## cubic Au7Ag [Fm-3m]
r2SCAN results
volume: 17.5 Å³/atom

## RhZnAl2 [I-4m2]
r2SCAN results
volume: 13.9 Å³/atom